DFT results

With r2SCAN+rVV10, we obtain for a surface Co atom (bonded to H and 9 Co, and to Ge of the adsorbate; 0.1 Å above the adsorbate-free surface's top heavy atom; one of 3 alike) beside reacted GeH4 (split into GeH (on Co) and 3 × H (on Co)) on pristine cobalt (0001) substrate (adsorbed at a surface density of 1.19 × 10¹⁴ per cm²) (remark: other products may be lower) a Co–H bond length of 1.69 angstrom, a minimum Co–Co bond length of 2.45 angstrom, a maximum Co–Co bond length of 2.53 angstrom and a bond length between surface Co and adsorbate Ge of 2.30 angstrom.